Computed values

| compound | space group | system | method | result |
|---|---|---|---|---|
| FeTlO3 | R-3 | +0.75% shear strain between [1-100] and [11-20] | DFT (PBEsol) | optical reflectivity at a wavelength of 589 nm 35.28 %; n at 589 nm 2.576; extinction coefficient k at 589 nm 1.770; n at 193 nm 1.489; extinction coefficient k at 193 nm 1.540 |
| PbCd2ZnSe4 | Pm | Pm order with 46% unlike pairs | DFT (r2SCAN) | calculated band gap Eg 0.78 eV |